cubic diamond (C), substitutional Mg impurity adjacent to the C self-interstitial, charge -1, C1 but nearly Cs symmetry, local vibrational mode: the 2nd highest of 2 found about its light atoms, mostly of atoms other than the defect's C / HSE06 at r2SCAN's lattice / harmonic vibrational wavenumber 1628 cm^-1
non-crystalline In–Ga–Zn oxide with [In]:[Ga]:[Zn] = 1:1:2, In atom (neighbours O at 2.08, 2.08, 2.21, 2.24, 2.32 and 2.45 Å; nearest metal Zn at 2.96 Å; 7.18 Å from the defect) at an O vacancy holding one H (charge 0; as H on metal; the missing O was bonded to 2 Ga and 1 Zn; nearest metals Ga at 1.5 Å, Zn at 2.0 Å, In at 3.0 Å, Zn at 3.2 Å and Zn at 3.3 Å) / HSE06 on r2SCAN geometries (remark: not checked against measurements; a learned potential made the glass; this method's Ga and In couplings were 30 to 70% too small in two measured radicals; the isotropic part lacks core polarization; this form is never the stable one in HSE06) / ¹¹⁵In isotropic hyperfine coupling constant 59.4 MHz / ¹¹⁵In HFCC (smallest-magnitude principal component) 57.4 MHz / principal hyperfine parameter Aii of ¹¹⁵In (second largest in magnitude) 57.5 MHz / ¹¹⁵In hyperfine coupling tensor principal component (largest in magnitude) 63.3 MHz
non-crystalline In–Ga–Zn oxide with [In]:[Ga]:[Zn] = 1:3:2, O atom (neighbours Ga at 1.93 Å (which has 4 O), Ga at 1.93 Å (4 O), Zn at 1.99 Å (4 O), Zn at 2.16 Å (4 O); 1.76 Å from the defect) at an O vacancy (charge +2; the missing O was bonded to 1 In, 1 Ga and 2 Zn; nearest metals Ga at 2.0 Å, Zn at 2.1 Å, Zn at 2.5 Å, In at 2.7 Å and Ga at 3.5 Å), 1 eV broadening, energy scale calibrated to ZnO's measured peak / r2SCAN with half a core hole (remark: such values missed their lab check; a learned potential made the glass; includes a lasting rearrangement of the glass) / O K-edge onset energy (σ = 0.25 Mb) 532.87 eV / center of mass of the O K-edge XAS spectrum between 528 and 548 eV 539.01 eV / location of the 1st of 3 maxima in the O K-edge absorption cross-section 535.5 eV / energy of the 2nd of 3 maxima in the oxygen K-edge X-ray absorption spectrum 537.7 eV / energy of the 3rd of 3 peaks in the O K-edge XAS spectrum 544.4 eV
Co(CF3)(CO)4⁻(g) → Co(CF3)(CO)3⁻(g) + CO(g) / ωB97M-V//ωB97X-D3(BJ) (remark: not checked against measurements; the double hybrid and the other functionals disagree) / dissociation energy D_0 0.16 eV